First-principles data

Task: estimate the PET-OMat-S (machine-learned potential) result for Sc2Se3 in Immm.
Answer: relative energy vs. the R-3 polymorph 9.33 meV/atom

Task: estimate the SevenNet-0 (machine-learned potential) result for CaGeF6 in R-3m.
Answer: relative energy vs. the R-3 polymorph 106.3 meV/atom